We ran r2SCAN ΔSCF on r2SCAN+rVV10 geometries on a C atom (in C2H5; bonded to 2 H and C, and to Ir of the surface) of reacted ZnEt2 (split into C2H5Zn (on Ir) and C2H5 (on Ir)) on adsorbate-free Ir (111) facet (adsorbed at an areal density of 0.98/nm²) (remark: not checked against measurements; other products may be lower) and found that its core-level C 1s binding-energy shift (relative to C bonded to 2 H, C and Zn in gaseous ZnEt2, after adding the adsorbate-free surface's work function) is -1.05 eV, its initial-state part of the C 1s shift (relative to C bonded to 2 H, C and Zn in gaseous ZnEt2, after adding the adsorbate-free surface's work function) is 1.70 eV and its final-state (screening) part of the C 1s shift (relative to C bonded to 2 H, C and Zn in gaseous ZnEt2, after adding the adsorbate-free surface's work function) is -2.75 eV.

When the decomposition of surface-bound SiI<sub>2</sub>CH<sub>2</sub>CHCH<sub>2</sub> to surface-bound CH<sub>2</sub>CHCH<sub>2</sub> and SiI<sub>2</sub> on silicon-terminated NiSi<sub>2</sub>(111) is calculated with RPBE//rev-vdW-DF2 (remark: a reactant or product has no intact minimum; further bonds break past the saddle), the activation barrier from the adsorbed reactant is 1.03 eV.

We ran optB88-vdW//r2SCAN+rVV10 on MoCl5 adsorbed on a full inhibitor layer of hexanethiol (bound by HexSH → C6H13* + S* + ½ H2; 2.6 per nm²), less one molecule per cell, on bare (110) face of molybdenum (1.54 nm² supercell) (remark: not checked against measurements; its electronic state is in doubt) and found that its molecular adsorption energy (negative if bound) is -5.89 eV.

We ran PBE0-D3(BJ) on the gas-phase reaction AlHCl2 → AlCl + HCl (remark: the same calculation in ωB97M-V missed its lab check on main-group barriers) and found that its activation enthalpy at 298 K (one step) is 271.2 kJ/mol and its activation entropy at 298 K and 1 bar (one step) is 13 J/(mol K).